triclinic V2PdS4 (P-1) / DFT-r2SCAN / energy above the hull (EAH): 56 meV/atom / cohesive energy per atom: 4.57 eV/atom / calculated density: 4.61 g/cm³